Computed values

## SiO2(101) (α-cristobalite, 4.9 single silanols/nm²), band of the antisymmetric C-H stretch of CH3 bonded to N (the lower in wavenumber of 2 such; 3 modes per cell) at the reacting site after the step Zn-O-H* + Hf(NMe2)4 → Zn-O-Hf(NMe2)3* + HNMe2 (earlier: ZnMe2 binds at O-H and loses Me as CH4, then H2O replaces the grafted group's Me with OH, releasing CH4), 1.6 nm² cell
PBEsol results
remark: not checked against measurements; the product may have lower forms; rough, from few k-points
infrared intensity (per cell, summed over both in-plane directions): 140 km/mol